Q: What does GGA-PBEsol give for tungsten replacing scandium (WSc) in Au<sub>4</sub>MgSc<sub>2</sub>Sr (space group R-3m) (substituted fraction x = 1/8)?
A: The substitution energy is 3.7 eV.